First-principles data

Crystal; Symmetry; Case; Method; Remark; Result
Ta3Mo3Al2C4; No. 164; point defect v_Ta^× (3-fold site), supercell size: 48 atoms, reference: pure elements; PET-MAD-S 1.6 (machine-learned potential); -; formation energy 3.19 eV
Zr4InGe; No. 124; -; r²SCAN; -; formation energy -0.52 eV/atom
MnPt2Se6; -; atomically thin sheet; r²SCAN; -; "lattice constant a 3.661 Å; lattice constant b 18.93 Å; height between the outermost atoms 2.738 Å"
Ta5WRu4; No. 123; -; HSE06; doubtful: it includes the strain energy of another functional's geometry; formation energy -0.42 eV/atom
Co7Pd; P-6m2; neutral Co vacancy (site 2 of 3), 24-atom cell; PBEsol; -; "density of states within about 0.4 eV of the Fermi level 0.977 states/eV per atom; spin polarisation near the Fermi level -58.30 %; net spin moment of the cell 33.99 μB; largest spin moment on one atom 1.787 μB"
Cu2InBS4; No. 82; point defect P_S, 1 of 20 replaced; r²SCAN; -; "net spin moment of the cell 1 μB; largest spin moment on one atom 0.171 μB"
MnFeCo2; P4/mmm; Ni substituting for Fe, 12.5% Ni; r2SCAN+rVV10; -; "density of states within about 0.4 eV of the Fermi level 0.532 states/eV per atom; spin polarisation near the Fermi level 2.88 %; net spin moment of the cell 71.6 μB; largest spin moment on one atom 3.206 μB"
(100)-oriented HfWS4 surface; No. 4; 11.3 Å thin film; mTASK; -; ionization energy 4.67 eV
(100)-oriented LaAu2GaSi surface; No. 129; 10.8 Å thin film; BLYP; doubtful: it includes the strain energy of another functional's geometry; surface energy 0.74 J/m2
(11-20)-oriented Hf2NbMoC4 surface; No. 160; 4.8 Å thin film; PBEsol; -; surface energy 3.50 J/m2
Zn3Al2Sn3N8; No. 6; point defect v_Al^× (site 2 of 2), supercell size: 32 atoms, reference: pure elements; PBEsol; -; formation energy 6.39 eV
MgCdHg3O5; Cm; -; r²SCAN; -; "density 10.14 g/cm³; mean distance to the nearest neighbour 2.212 Å; lattice constant a 10.66 Å; lattice constant b 4.613 Å; lattice constant c 7.398 Å; β of the conventional cell 132.6 °"